First-principles data

r²SCAN + harmonic transition-state theory gives C interstitial migration in hexagonal Zr [P63/mmc, no. 194] (in the fastest direction, within the (001) plane) (remark: this method missed its lab check on diffusivities) a common logarithm of the diffusion constant in m² s⁻¹ at 100 °C of -36.4, a common logarithm of the diffusion constant in m² s⁻¹ at 400 °C of -22.8, a common logarithm of the diffusion constant in m² s⁻¹ at 800 °C of -16.5, an activation energy for diffusion from the Arrhenius slope at 400 °C of 2.26 eV and a log₁₀[D₀/(m² s⁻¹)] at 400 °C of -5.9.

DFT-r2SCAN gives an isolated 3.66 nm thick (001) slab of tetragonal Al3Zr [I4/mmm, no. 139] (D023 structure, 25 atomic layers, both faces Al-terminated and cut 2.14 Å above the next Al/Zr layer) a relaxed interlayer distance between layers 1 and 2 from the top of 2.087 Å, a relaxed interlayer distance between layers 2 and 3 from the top of 0.052 Å and a relaxed interlayer distance between layers 3 and 4 from the top of 2.060 Å.